When the band of the Si-N stretch of NH2 bonded to Si (mixed with the motion of the slab's own bonds; 7 modes per cell) at the reacting site before the step N-H* + HfI4 → N-HfI3* + HI on β-Si₃N₄(0001) with NH₂ and NH coverages of 6.0 and 6.0 nm⁻² (supercell cross-section 1.5 nm²) is calculated with r2SCAN+rVV10 (remark: not checked against measurements), the IIR per cell (E ⊥ surface) is 160 km/mol.
We ran r2SCAN+rVV10 on the band of the symmetric C-H stretch of CH3 bonded to O (3 modes per cell) at the reacting site after the step Hf-O-H* + Ti(OMe)4 → Hf-O-Ti(OMe)3* + MeOH (earlier: HfCl4 binds at O-H and loses Cl as HCl, then H2O replaces the grafted group's Cl with OH, releasing HCl (three times)) on hydroxylated α-cristobalite SiO₂(101) (single silanols, 4.9 OH/nm²) (supercell cross-section 1.6 nm²) (remark: not checked against measurements; the product may have lower forms) and found that its IIR per cell (E ⊥ surface) is 63 km/mol.
When the band of the antisymmetric deformation of CH3 bonded to Si (2 modes per cell) at the reacting site after the step SiH3CH3(g) → SiH3* + CH3* (at two bonded surface atoms (bare Si and bare Si)) on otherwise H-terminated Si(110) (supercell cross-section 1.3 nm²) is calculated with rev-vdW-DF2 (remark: not checked against measurements; the product may have lower forms), the IIR per cell (E ⊥ surface) is 1.1 km/mol.
We ran r2SCAN+rVV10 on the band of the C-H stretch of CH bonded to two C and Co (the higher in wavenumber of 2 such; 3 modes per cell) at the reacting site after the step CoCp(CO)2 → Co(C5H5)(CO)* + CO* on bare Mo(110) (1.1 nm² cell) (remark: not checked against measurements; the product may have lower forms) and found that its IIR per cell (E ⊥ surface) is 1.0 km/mol.